DFT results

orthorhombic PdNi3 (Cmmm) by MACE-MPA-0 (machine-learned potential) -> incompressibility 197 GPa
SrPrCo3O7 (P21) by PBE+U -> formation energy -2.15 eV/atom
rhombohedral Ge2Si3C3Sn2 (R3m), +1.6% isotropic strain within the (0001) plane by PBE -> perpendicular strain ε⊥ along the (0001) normal -0.487 %
AlB3N4 (Imm2), at 6 GPa by GFN1-xTB (tight binding) -> mean atomic volume 9.2 Å^3/atom